Calculated properties

1. GaN, Rh substitutional on Ga (Rh(Ga)), charge -1, spin 3/2, about C3v symmetry, nucleus: Ga with 4 N at 1.93 to 1.95 Å, 6.38 Å from the atom with the most spin, mean of 6 alike: DD-PBE0 on HSE06 geometries (remark: the sign means little, as η is near 1) ⁶⁹Ga nuclear quadrupole coupling eQV_zz/h -3.86 MHz